{"formula": "PdAl3", "sg": "Pnma", "case": "Sn_Al defect (9-fold site), 1 in 24", "xc": "optB88-vdW", "remark": "doubtful: it includes the strain energy of another functional's geometry", "substitutional energy [eV]": 0.73}
{"formula": "Hf4Pt4Zn3Cd", "sg": "P-1", "xc": "PET-OMat-S (machine-learned potential)", "V/N [A^3/atom]": 17.8}
{"formula": "SnGe2Si4", "sg": "R3m", "case": "V_Si (q = 0) defect (site 5 of 8), 42-atom cell", "xc": "DFT (r2SCAN)", "remark": "doubtful: a label or description may not fit the structure that was computed", "average nearest-neighbor outward relaxation at the defect site [Å]": -0.572}
{"formula": "Ba8Rh3Ag", "sg": "R-3m", "case": "neutral Ba interstitial, 24-atom cell, from the pure elements", "xc": "DFT (PBEsol)", "E_f [eV]": 0.90}
{"formula": "CuBiSeTe", "case": "neutral Se-on-Te antisite in a sheet, 32-atom cell", "xc": "DFT (r2SCAN)", "valence band maximum below the vacuum level [eV]": 5.13}
{"formula": "K2NaCrF6", "sg": "Fm-3m", "case": "(110) surface, 5.8 Å film", "xc": "hybrid DFT (HSE06)", "valence band maximum below the vacuum level [eV]": 6.78}
{"formula": "Cu4Mg2SiGeSe7S", "sg": "Pm", "xc": "SCAN", "remark": "doubtful: it includes the strain energy of another functional's geometry", "mixing enthalpy with respect to Amm2 Cu4Mg2SiGeS8 and Amm2 Cu4Mg2SiGeSe8 [meV atom⁻¹]": 0.595}
{"formula": "LaCoN3 (1 0 0)", "sg": "P-1", "case": "8.1 Å film", "xc": "HISS+SOC", "electron affinity [eV]": 1.58}